formula; space group; case; theory; remark; result
AlHf2N MAX phase; #194; (10-10) surface, 13.7 Å film; r²SCAN; -; surface energy γ 2.56 J/m²
SbSeCl; R-3m; sheet, 5 layers; r2SCAN+D3(BJ); -; harmonic average of the effective mass of holes over crystal directions 1.020 m_e
Al8Cu4Zr; #71; neutral point defect C(i), 26-atom cell, from the pure elements; PET-OMAD-S (machine-learned potential); -; formation enthalpy 0.89 eV
Ba4Bi2S; C2/m; (001) surface, 8.4 Å film; HISS+SOC; -; E_vac − E_CBM 2.24 eV
Al5P3Sb2; #44; neutral point defect Al(P) (site 2 of 2), 50-atom cell; HSE; doubtful: the moment doesn't fit the electron count, so bands are partly filled on this k-mesh; "theoretical max. energy gap near E_F 0.479 eV; theoretical occupied-unoccupied gap 0.000 eV; total magnetization of the cell 1.25 Bohr magnetons; largest local magnetic moment (spin contribution) 0.182 Bohr magnetons"
CaRbCsH4; #63; -; MACE-MPA-0+D3(BJ) (machine-learned potential); -; "speed of sound (shear waves, polycrystal) 2.147 km/s; elastic Debye temperature θ_D 256.3 K"
Li4Si2Se5S; #8; -; PET-OMAD-S (machine-learned potential); -; K_0 32 GPa
KFeCl4; P21/c; (001) surface, 9.7 Å film; GGA-PBEsol; -; valence band maximum below the vacuum level 6.96 eV
IrAsTe; #14; neutral point defect V(Ir), 24-atom cell; r²SCAN; -; "mean outward NN displacement Δr around the defect 0.014 Å; maximum change in position of a host atom 0.167 Å"
YAsS; #62; (0 1 0) surface, 7.5 Å film; HSE; -; theoretical band gap 0.96 eV
quadruple perovskite V4Mn3CaO12; -; point defect Fe(V), 1 in 8; r²SCAN; -; substitution energy E_sub 3.08 eV
InAg4; #166; (10-11) surface, 5.1 Å film; r²SCAN; -; surface energy γ 0.73 J/m²
MoGeO2; #166; (11-20) surface, 8.4 Å film; r2SCAN+rVV10; -; near-Fermi-level density of states (DOS, window half-width ≈ 0.2 eV) 0.278 states/eV per atom
ZnSrSb2; #129; point defect Y(Sr), 1 in 8; r2SCAN+SOC; doubtful: it includes the strain energy of another functional's geometry; substitution energy E_sub 0.26 eV
Ni3Co3W2; #155; -; MACE-MPA-0 (machine-learned potential); without LO-TO splitting; highest-frequency Γ mode without LO–TO splitting 338 cm-1
CaY2Pd; P4/mmm; -; MACE-MPA-0 (machine-learned potential); -; "elastic stiffness coefficient c44 19.16 GPa; ν_VRH 0.293; speed of sound (longitudinal, polycrystalline) 3.687 km/s; speed of sound (shear waves, polycrystal) 1.993 km/s; elastic Debye temperature θ_D 213.6 K"
high-temperature Ru2Ge3; -; point defect Mo(Ge) (5-fold site), 8.33% Mo; WC; doubtful: the moment doesn't fit the electron count, so bands are partly filled on this k-mesh; theoretical occupied-unoccupied gap 0.000 eV
CoFeMn2N4; #82; point defect Ni(Mn) (site 1 of 2), 1 in 8; r²SCAN; -; near-Fermi-level density of states (DOS, window half-width ≈ 0.4 eV) 0.664 states/eV per atom
PtSrBaGe; #160; point defect Al(Ge), 1 in 7; PBEsol+SOC; -; substitution energy E_sub 0.44 eV
CuAg6; #148; -; PET-OMAD-S (machine-learned potential); -; atomic volume 15.9 Å3/atom
SnGe4Se2Te3; R3m; -; HSE; -; E_f -0.12 eV/atom
WTl2Br6; #87; (1 0 1) surface, 17.6 Å film; GGA-PBEsol; -; work function 4.59 eV
AlIn5P4Sb2; #6; -; r2SCAN+rVV10; doubtful: it includes the strain energy of another functional's geometry; E_f -0.28 eV/atom
LiMgN; F-43m; neutral N vacancy, 48-atom cell, from the pure elements; PET-OMat-S (machine-learned potential); -; formation enthalpy 3.20 eV